Computed values

When the point defect Zn_Ag in Sc₃AgIn₂ (No. 164) (1 in 6) is calculated with PET-OMAD-S (machine-learned potential), the substitution energy is -0.14 eV.